r2SCAN+rVV10 run on hexagonal CsMgPO4·6H2O finished: minimum hydrogen–oxygen bond distance d_min = 0.99 Å, minimum phosphorus–oxygen bond distance d_min = 1.54 Å, minimum magnesium–oxygen bond distance d_min = 2.05 Å, minimum cesium–oxygen bond distance d_min = 3.36 Å
r2SCAN run on YPm2Li3S6 in C2/m finished: minimum lithium–sulfur bond distance d_min = 2.70 Å, minimum yttrium–sulfur bond distance d_min = 2.74 Å, minimum promethium–sulfur bond distance d_min = 2.81 Å
r2SCAN run on Hf2NiZnN in P4/nmm finished: minimum hafnium–nitrogen bond distance d_min = 2.17 Å, NN Zn–Zn separation = 2.42 Å, minimum nickel–zinc bond distance d_min = 2.53 Å
r2SCAN run on GeIrS in P21/c finished: minimum germanium–iridium bond distance d_min = 2.39 Å, minimum germanium–sulfur bond distance d_min = 2.39 Å
r2SCAN run on Cu2SrGeP in I4mm finished: minimum copper–phosphorus bond distance d_min = 2.43 Å, minimum copper–germanium bond distance d_min = 2.46 Å, minimum strontium–phosphorus bond distance d_min = 3.18 Å
r2SCAN run on Cu3RhLa2Ge4 in P-4m2 finished: minimum copper–germanium bond distance d_min = 2.46 Å, minimum rhodium–germanium bond distance d_min = 2.49 Å, minimum lanthanum–copper bond distance d_min = 3.26 Å
r2SCAN run on Ga8RhLa2 in P4/mmm finished: minimum rhodium–gallium bond distance d_min = 2.57 Å, NN Ga–Ga separation = 2.63 Å, minimum lanthanum–gallium bond distance d_min = 3.11 Å
r2SCAN run on Rh2TaIn in Pmmm finished: minimum rhodium–tantalum bond distance d_min = 2.74 Å, minimum rhodium–indium bond distance d_min = 2.83 Å